[HSE06] ordered Ta₂.₅Nb₁.₅CN (P3m1), V_Nb⁰ center (site 2 of 3), 48-atom supercell: electronic density of states near the Fermi level (within about 0.4 eV) = 0.325 states/eV per atom
[HSE06] gamma-Si3N4 (Fd-3m), Nb substituting for Si (6-fold site), 4.17% Nb: calculated E_LUMO − E_HOMO = 2.154 eV, net μ_spin per cell = 1 μB, max. atomic spin moment ms = 0.717 μB
[PBEsol] iron germanide Fe₃Ge (Fm3̄m), (110) surface, slab thickness = 6.0 Å: mean nearest-neighbour (NN) spacing = 2.425 angstrom, z_max − z_min of the slab's atomic positions = 4.301 angstrom, shortest interatomic distance = 2.414 angstrom
[optB88-vdW] yttrium iridium rhodium germanide Y₂IrRh₃Ge₄ (C222): electronic density of states near the Fermi level (within about 0.4 eV) = 0.468 states/eV per atom
[HSE06] CoPt intermetallic (P3̄m1), (101̄0) surface, slab thickness = 6.9 Å (remark: doubtful: the cells may differ in a second way, such as a distortion that only some of them made, so their differences needn't come from the stated change): work function Φ = 5.21 eV
[MS-B86bl] B11 AuTi (P4/nmm): electronic density of states near the Fermi level (within about 0.2 eV) = 0.516 states/eV per atom, average Fermi velocity = 4.338 10⁵ m/s
[r2SCAN+D3(BJ)-ATM] Cu₂SSe₂Sn (Cmc2₁), (110) surface, slab thickness = 11.8 Å: CBM depth below vacuum = 4.77 eV
[r2SCAN0] rutile GeO₂: calculated largest Eg near the Fermi energy = 5.437 eV, calculated E_LUMO − E_HOMO = 5.437 eV; vs experiment: band gap = 4.68 eV (rutile)
[r²SCAN] KH2PO4 (Fdd2), Ge substituting for P, 1 in 4: net μ_spin per cell = 1 μB, max. atomic spin moment ms = 0.377 μB
[HSE06] Co₂NiAl intermetallic (I4̄m2): net spin moment = 0.93 μB/atom
[PET-OMat-S (machine-learned potential)] ordered Na₂Mg₀.₅Zn₀.₅Cl₂Br₂ (Immm): E_form = -1.68 eV/atom
[r²SCAN] ordered WSe₀.₅Te₁.₅, V_W⁰ center (next to 2 Se, 4 Te and 2 W) in a sheet, 36-atom supercell: electronic density of states near the Fermi level (within about 0.4 eV) = 0.234 states/eV per atom
[GAM] scandium cobalt silicide Sc₂CoSi₂ (C2/m), V_Sc⁰ center (6-fold site), 30-site supercell, all Δμ = 0 relative to the elemental phases (remark: doubtful: it includes the strain energy of another functional's geometry): ΔEf = 4.04 eV
[LDA] manganese sulfide MnS₂ (R3̄m), ultrathin sheet, 1 monolayer: work function Φ = 5.85 eV
[optB86b-vdW] HfTiZn2 (Fm-3m): electronic density of states near the Fermi level (within about 0.4 eV) = 0.632 states/eV per atom
[HSE06] Ag3Cu2InSn2 (Pm), Au substituting for Ag (next to 2 Ag, 4 Cu, 2 In and 3 Sn), 1 in 12: electronic density of states near the Fermi level (within about 0.4 eV) = 0.266 states/eV per atom
[HSE06] Y3Zn2Ga, (110) film, about 8 Å thick, with Al for the outermost Ga: electronic density of states near the Fermi level (within about 0.2 eV) = 0.595 states/eV per atom
[r²SCAN] YIr2P2 (P4/nmm), (100) surface, 8.2 Å film: electronic density of states near the Fermi level (within about 0.2 eV) = 0.378 states/eV per atom
[r²SCAN] niobium molybdenum carbide NbMoC₂ (P6̄2m): shear sound speed (polycrystalline) = 4.417 km s⁻¹, elastic Debye temperature θD = 660.6 K
[HSE12s] La₂PdGa₁₀ intermetallic, (101) thin film, ~13 Å thick, indexed on the ordered crystal's axes: electronic density of states near the Fermi level (within about 0.2 eV) = 0.261 states/eV per atom
[r²SCAN] RhCoNi₄Al₆ intermetallic (Pmm2), Au_Ni center (site 4 of 4), 1 out of 8: substitution energy E_sub = 1.14 eV
[LDA] SrMgIn3 (F222): electronic density of states near the Fermi level (within about 0.4 eV) = 0.308 states/eV per atom
[PBEsol] S₅Sc₅Si (C2/m), (100) surface, slab thickness = 5.5 Å: E_surf = 1.69 J/m²
[SCAN] palladium thallium fluoride PdTl₂F₅ (P4/mmm): electronic density of states near the Fermi level (within about 0.4 eV) = 0.096 states/eV per atom
[PBEsol] Li₂Se₂SiTe₂Zn (C2): calculated VBM–CBM gap = 1.35 eV
[LDA] zirconium molybdenum nitride ZrMoN₂ (R3̄), V_Mo⁰ center (site 1 of 2), 48-atom supercell: electronic density of states near the Fermi level (within about 0.4 eV) = 0.330 states/eV per atom
[mBEEF] scandium antimonide ScSb (P6₃/mmc), (112̄0) surface, slab thickness = 10.2 Å (remark: doubtful): electronic density of states near the Fermi level (within about 0.2 eV) = 0.243 states/eV per atom
[LDA] ordered In₀.₁₂₅Ga₀.₅Al₀.₃₇₅N (Cm), B_Al center (site 3 of 3), 1 out of 9 (remark: doubtful: it includes the strain energy of another functional's geometry): substitution energy E_sub = 2.20 eV
[HSE06] PtSeTe (P2₁/m) (remark: doubtful: it includes the strain energy of another functional's geometry): E_form = -0.46 eV/atom
[HSE06] Rh2Ir3Pt3 (C222): E_form = 0.02 eV/atom
[optPBE-vdW] IrNi₂ intermetallic (I4/mmm): electronic density of states near the Fermi level (within about 0.4 eV) = 1.783 states/eV per atom
[BLYP] Ca₄Ag₃Bi₈ intermetallic (P4̄m2), V_Ag⁰ center (site 3 of 3), 30-site supercell, all Δμ = 0 relative to the elemental phases (remark: doubtful: it includes the strain energy of another functional's geometry): ΔEf = -0.43 eV